HSE03 run on BaHOAt (C2/m) finished: direction-averaged hole mass m_h (harmonic mean) = 1.184 m_e, arithmetic mean of the Voigt and Reuss shear moduli = 4.91 GPa, VRH-averaged elastic modulus E = 13.45 GPa, highest Γ-point phonon frequency of the simulation cell = 3804 1/cm, ν_VRH = 0.371, polycrystalline longitudinal sound velocity = 2.161 km s⁻¹
PET-OMat-S+D3(BJ) (machine-learned potential) run on ordered In0.4Al0.6N (I-4m2) finished: volume = 12.3 A^3/atom
PET-OMAD-S (machine-learned potential) run on ordered V5In0.5Ga0.5 (C2/m), -2% biaxial strain in the (100) plane finished: ΔE vs. the undeformed cell = 9.092 meV per atom, avg. in-plane stress (+ = tension) = -5.343 GPa
r2SCAN run on W3TiC2Si2 (P3m1) finished: phonon-limited in-plane resistivity ρ_ab at room temperature = 66.70 μΩ·cm, e-ph resistivity at room temperature (I ∥ c) = 107.1 μΩ·cm, e-ph coupling constant = 1.463, mean free path of electrons at room temperature = 2.041 nm
PET-OMAD-S (machine-learned potential) run on Al2S2Se (Imm2) finished: ΔE_f = -0.96 eV/atom
rVV10 run on Y2AsPSe8 (C2) finished: arithmetic mean of the Voigt and Reuss shear moduli = 12.04 GPa, VRH-averaged elastic modulus E = 32.34 GPa, ν_VRH = 0.343, polycrystalline longitudinal sound velocity = 3.277 km s⁻¹, polycrystalline shear wave velocity = 1.603 km s⁻¹
LDA run on FeMo3Al2 (P3m1) (remark: not the ground state; doubtful: it includes the strain energy of another functional's geometry) finished: ΔE_f = -0.06 eV/atom
HSE06 run on ordered Mg0.5Hg0.5SnAs1.5P0.5 (P1), +2.25% biaxial strain in the (001) plane, other dimensions held finished: computed minimum direct band gap = 0.406 eV, ΔE vs. the undeformed cell = 10.32 meV per atom, avg. in-plane stress (+ = tension) = 2.600 GPa
r2SCAN run on V2In (I4/mmm) finished: density of states N(E) averaged over approximately E_F ± 0.2 eV = 0.632 states/eV per atom, mean carrier speed at the Fermi energy = 3.819 10⁵ m/s
PET-OMAD-S (machine-learned potential) run on Ag2CuSiTe4 (I-42m) finished: frequency of the lowest Γ-point optical mode (negative values denote imaginary frequencies) = 41.31 1/cm
WC run on BaSr2Zn (P4mm) finished: computed band gap E_g = 0.00 eV
GFN1-xTB (tight binding) run on TiN (remark: without LO-TO splitting) finished: maximum zone-center phonon frequency (no LO-TO splitting) = 286 1/cm